DFT results

crystal  space group  method  result
Pt4SSe3Te4  P3m1  DFT-LDA  D(E) averaged from about 0.4 eV below to about 0.4 eV above E$_{F}$ 0.354 states/eV per atom
zinc tin trioxide (ZnSnO$_{3}$)  C2/m  SCAN  average electron effective mass 0.24 m0